Calculated properties

With PBEsol, we obtain for Si: silicon with 1 H added and 2 Si removed, in charge state −1, structure 755d81 an energy referenced to the starting point of -1.20 eV.